DFT results

DFT-r2SCAN run on LiAgB2S4 (space group I-4) finished: mean atomic volume = 15.5 Å³ per atom